DFT results

wurtzite GaN with 16.7% Sr and 16.7% Sn on the cation sublattice, unstressed single-domain crystal, disorder represented by a single Ga32Sr8Sn8N48 quasirandom cell
functional: DFT-LDA
remark: not checked against measurements; the gap is narrow, which makes responses unsure; linear only in small strains
piezoelectric constant e31: -0.59 C/m²
piezoelectric constant e15: -0.35 C/m²
piezoelectric constant e31,f of a clamped film: -0.85 C/m²